First-principles data

CaB6 (calcium boride) (Pm-3m, no. 221), (211) surface | r2SCAN meta-GGA | work function 4.17 eV [experiment: CaB6 (Pm-3m): work function 2.86 eV (Richardson constant 2.6 A/cm2K2)]
Hg2CdTe3 (Cc), interstitial Ne | r²SCAN+rVV10 | binding energy of one added Ne atom -0.40 eV | volume that one added Ne atom takes up 8.1 Å³ | change of the cell's net moment with one Ne atom added 0.00 μB